Simulation summary

Compound; Symmetry; System; Theory; Remark; Result
α-quartz SiO2; P3_221, no. 154; H_i–H_i pair, M_tot = 1 μ_B at q = -1, M_tot = 0 μ_B at q = -2; DD-r2SCAN + one-dimensional multiphonon theory with HSE06 coupling; "one charge is never the lowest (negative U); the pair isn't bound at some charges; one vibration describes it poorly; the repulsion is overstated; depends on where the coupling is taken; such values missed their lab check badly, and real capture can be far faster"; σn(T = 300 K) for direct multiphonon capture of an electron at a defect of charge -1 3.3e-20 cm²
m-HfO2; -; H_i–F_i pair, M_tot = 0 μ_B at q = 0, M_tot = 1 μ_B at q = -1; HISS + one-dimensional multiphonon theory with HSE06 coupling; "one charge is never the lowest (negative U); from an extrapolated curve; such values missed their lab check badly, and real capture can be far faster"; σn(T = 300 K) for direct multiphonon capture of an electron at a defect of charge 0 3.7e-16 cm²
monoclinic ZrO2; P2_1/c, no. 14; Te_O, O site, CN = 4 (Zr), d_avg = 2.21 Å, M = 1 μB (q = +5), 0 μB (q = +4), metastable at q = +5; HISS + one-dimensional multiphonon theory with HSE06 coupling; "it has rearranged away from the named sites; one charge is never the lowest (negative U); an unsure charge correction; the host also self-traps holes; the repulsion is overstated; such values missed their lab check badly, and real capture can be far faster"; σp (direct multiphonon, 300 K, q = +4) 2.6e-23 cm²
wurtzite GaN; P63mc; B on Ga's site next to a vacancy of Ga, net spin 1 μB at charge -2 and 0 μB at charge -3; HISS + one-dimensional multiphonon theory with HSE06 coupling; "other routes probably dominate; such values missed their lab check badly, and real capture can be far faster"; σn(T = 300 K) for direct multiphonon capture of an electron at a defect of charge -2 2.8e-24 cm²
zinc-blende SiGe; F-43m, no. 216; F_i, ordered-alloy cell, N↑ − N↓ equivalent to 0 μB with defect charge +1 and 1 μB with defect charge 0; DD-r2SCAN + one-dimensional multiphonon theory with HSE06 coupling; "the same atoms are lower as another defect; one charge is never the lowest (negative U); from an extrapolated curve; near or past the s-wave limit, so it only shows fast capture; such values missed their lab check badly, and real capture can be far faster"; σn(T = 300 K) for direct multiphonon capture of an electron at a defect of charge +1 1.9e-13 cm²
Si-I; -; V_Si–In_Si pair, M_tot = 2 μ_B at q = -1, M_tot = 1 μ_B at q = -2; HISS + one-dimensional multiphonon theory with HSE06 coupling; "it has rearranged away from the named sites; the spin is unsure; such values missed their lab check badly, and real capture can be far faster"; σn(T = 300 K) for direct multiphonon capture of an electron at a defect of charge -1 1.1e-16 cm²
beta-Si3N4; P63/m; Se on N's site, on the N site with 3 Si neighbours at a mean 1.73 Å, net spin 0 μB at charge +1 and 1 μB at charge 0, in a metastable form at charge +1; HSE06 + one-dimensional multiphonon theory; "one charge is never the lowest (negative U); one vibration describes it poorly; such values missed their lab check badly, and real capture can be far faster"; "σp (direct multiphonon, 300 K, q = 0) 8.1e-20 cm²; σp (direct multiphonon, 150 K, q = 0) 2.7e-20 cm²; σp (direct multiphonon, 450 K, q = 0) 2.6e-19 cm²; direct multiphonon rate coefficient for hole capture at T = 300 K into the defect with initial charge q = 0 9.4e-13 cm³/s; activation energy of the hole capture cross section near 300 K for charge state 0 0.06 eV"
InGaZnO4; P2/m, no. 10; V_In–Li_Zn pair, cation-ordered structure, In site coordinated by 6 O, average distance 2.19 Å, total magnetic moment 2 μB for q = -2 and 1 μB for q = -3; HSE06 + one-dimensional multiphonon theory; "one charge is never the lowest (negative U); the pair isn't bound at some charges; from an extrapolated curve; such values missed their lab check badly, and real capture can be far faster"; "σn(T = 300 K) for direct multiphonon capture of an electron at a defect of charge -2 2.4e-19 cm²; σn(T = 150 K) for direct multiphonon capture of an electron at a defect of charge -2 2.7e-20 cm²; σn(T = 450 K) for direct multiphonon capture of an electron at a defect of charge -2 6.2e-19 cm²; Cn (300 K, direct multiphonon capture, defect charge q = -2 before capture) 5.5e-12 cm³/s; local Arrhenius activation energy of the electron-capture cross-section σn at about 300 K, trap charge -2 before capture 0.07 eV"
wurtzite AlN; P6_3mc, no. 186; N_Al, net magnetization 1 μB (q = -3), 0 μB (q = -4), metastable geometry for q = -3; HISS + one-dimensional multiphonon theory with HSE06 coupling; "an unsure charge correction; one vibration describes it poorly; other routes probably dominate; the repulsion is overstated; such values missed their lab check badly, and real capture can be far faster"; σn(T = 300 K) for direct multiphonon capture of an electron at a defect of charge -3 1.6e-22 cm²
4H-SiC; -; S_Si, quasi-cubic Si site, spin moment 0 μB in charge state +2 and 1 μB in charge state +1; HISS + one-dimensional multiphonon theory with HSE06 coupling; "the same atoms are lower as another defect; from an extrapolated curve; such values missed their lab check badly, and real capture can be far faster"; σn(T = 300 K) for direct multiphonon capture of an electron at a defect of charge +2 8e-14 cm²
beta-Ga2O3; -; V_O, O site, CN = 3 (Ga), d_avg = 1.87 Å, M = 1 μB (q = +1), 0 μB (q = 0), metastable at q = +1; r2SCAN + one-dimensional multiphonon theory with HSE06 coupling; "one charge is never the lowest (negative U); such values missed their lab check badly, and real capture can be far faster"; σn(T = 300 K) for direct multiphonon capture of an electron at a defect of charge +1 1.5e-13 cm²
Si2N2O; Cmc2_1, no. 36; H_i, M_tot = 0 μ_B at q = +1, M_tot = 1 μ_B at q = 0; r2SCAN + one-dimensional multiphonon theory with HSE06 coupling; "a lower electronic state was found; one charge is never the lowest (negative U); one vibration describes it poorly; from an extrapolated curve; other routes probably dominate; such values missed their lab check badly, and real capture can be far faster"; σn(T = 300 K) for direct multiphonon capture of an electron at a defect of charge +1 1.4e-15 cm²
zinc-blende GaAs; -; As_Ga, M_tot = 1 μ_B at q = +1, M_tot = 0 μ_B at q = 0; HISS + one-dimensional multiphonon theory with HSE06 coupling; "this level is far from its measurements; other routes probably dominate; such values missed their lab check badly, and real capture can be far faster"; σn(T = 300 K) for direct multiphonon capture of an electron at a defect of charge +1 7e-20 cm²
wurtzite ZnO; P63mc; Pd on Zn's site, net spin 3 μB at charge +1 and 2 μB at charge 0; HISS + one-dimensional multiphonon theory with HSE06 coupling; "from an extrapolated curve; other routes probably dominate; such values missed their lab check badly, and real capture can be far faster"; σn(T = 300 K) for direct multiphonon capture of an electron at a defect of charge +1 6.2e-21 cm²